DFT results

Q: What does HSE06 give for the complex formed by substitutional vanadium on the Si site and interstitial F in 4H-carborundum (4H polytype, charge +1, spin 1/2, on the quasi-cubic site of Si, about C1 symmetry, nucleus: Si with 4 C at 1.82 to 1.97 Å and 1 V at 2.57 Å, 2.57 Å from the atom with the most spin)?
A: The ∫(ρ↑ − ρ↓) dV over the atom's Voronoi cell is 0.012 electrons, the atomic s spin population ρs (PAW sphere) is 0.002 electrons, the atomic p spin population ρp (PAW sphere) is -0.004 electrons and the d contribution to the site's PAW-sphere spin magnetisation is 0.008 electrons.